## Sr2Pd4P3Sb (space group P-4m2)
r²SCAN+SOC results
DOS within ~0.4 eV of EF: 0.466 states/eV per atom

## TiCu6Al6 (space group C2/m), neutral C interstitial, simulation box of 26 atoms
r2SCAN results
DOS within ~0.4 eV of EF: 0.294 states/eV per atom

## W3Si4 (space group I4/mmm)
PET-MAD-S 1.6 (machine-learned potential) results
single-crystal elastic constant C44: 200.5 GPa
Poisson's ratio νH in the Hill approximation: 0.203
aggregate compressional wave velocity VP: 6.131 km s⁻¹
aggregate shear-wave velocity VS: 3.745 km s⁻¹
elastic Debye temperature θD: 514.9 K

## Hf6PtSn (space group Pm-3), Cu at the Pt position, substitution level 1/4
PBEsol results
DOS within ~0.4 eV of EF: 0.907 states/eV per atom

## SrPdF6 (space group R-3), neutral H interstitial, 32-atom host supercell, chemical potentials taken from the elemental phases
WC results
remark: doubtful: it includes the strain energy of another functional's geometry
energy of formation: -1.08 eV

## Ba2V3O9 (space group P21), K substituting for Ba (10-fold site), 1 in 4
HISS results
computed HOMO-LUMO gap: 3.156 eV
net spin magnetic moment per cell: 1 Bohr magnetons
largest on-site spin moment: 0.782 Bohr magnetons

## InGa2Al3P6 (space group P3m1), neutral In vacancy, 48-atom host supercell, chemical potentials taken from the elemental phases
r2SCAN results
remark: doubtful
energy of formation: 3.88 eV

## KMnSbI6 (space group P312), neutral Sb on the I site, 27-atom host supercell, chemical potentials taken from the elemental phases
PBEsol results
energy of formation: 2.42 eV

## Mg2Rh3Ge2(10-11) slab (space group R-3m), 7.2 Å thick layer
r2SCAN results
average distance from each atom to its closest neighbor: 2.468 Å
extent of the slab's atomic coordinates along the surface normal: 6.089 Å
min. internuclear distance: 2.377 Å

## Co5Pt3Pd2 (space group P4/mmm), Fe at the Co position (next to 4 Co and 8 Pt), doped with 20% iron
WC results
DOS within ~0.4 eV of EF: 1.129 states/eV per atom
near-EF spin polarization: -60.32 %
net spin magnetic moment per cell: 12.05 Bohr magnetons
largest on-site spin moment: 2.847 Bohr magnetons

## Ba4MgIn(110) slab (space group P4/mmm), 6.0 Å thick layer
HSE06 results
remark: doubtful: it includes the strain energy of another functional's geometry
surface formation energy: 0.36 J m-2

## SrNi2In2, (001) film, about 10 Å thick (on the ordered crystal's own axes), with Tl for the outermost In
HSE06 results
computed VBM–CBM gap: 0.00 eV

## VNi2Al (space group P4/mmm), (110) surface, 3.7 Å film
HSE06 results
remark: doubtful: it includes the strain energy of another functional's geometry
surface formation energy: 1.84 J m-2

## cubic BAs (space group F-43m), Pd at the B position, substitution level 1/27
mBEEF results
remark: doubtful: it includes the strain energy of another functional's geometry
substitution energy E_sub: 2.44 eV

## RhCoZnGa (space group F-43m)
r²SCAN+rVV10 results
DOS within ~0.4 eV of EF: 0.470 states/eV per atom

## Ta2WTiC4 (space group Cmmm), neutral Ti vacancy, simulation box of 32 atoms
HSE06 results
DOS within ~0.4 eV of EF: 0.266 states/eV per atom

## LaAuIn(110) slab (space group Pnma), 8.1 Å thick layer
AM05 results
remark: doubtful: it includes the strain energy of another functional's geometry
surface formation energy: 1.18 J m-2

## Cu2Al4AsPSe4 (space group C222)
rSCAN results
remark: doubtful: it includes the strain energy of another functional's geometry
mixing enthalpy with respect to I-4m2 CuAl2AsSe2 and I-4m2 CuAl2PSe2: 0.445 meV/atom

## SrCrF6(11-20) slab (space group R-3m), 7.1 Å thick layer
r2SCAN results
average distance from each atom to its closest neighbor: 1.919 Å
extent of the slab's atomic coordinates along the surface normal: 6.190 Å
min. internuclear distance: 1.775 Å

## Cs2Au2SnS4 (space group Fddd), neutral H interstitial, 36-atom cell
PBEsol results
remark: doubtful: it relaxed to a cell whose proportions differ from the given one's by over 8%
net spin magnetic moment per cell: 0.998 Bohr magnetons
largest on-site spin moment: 0.161 Bohr magnetons

## TiCu2Ge (space group P4/mmm), neutral Cu on the Ti site, simulation box of 32 atoms
r2SCAN results
DOS within ~0.4 eV of EF: 0.519 states/eV per atom

## NiSe2, neutral Ni-on-Se antisite in a sheet, 36-atom cell, Se-rich
PBEsol results
energy of formation: 2.28 eV

## NiAuTe4 (space group P2/m)
r2SCAN results
DOS within ~0.4 eV of EF: 0.506 states/eV per atom

## Mg2VI6 (space group P-31m)
HSE12 results
computed VBM–CBM gap: 4.44 eV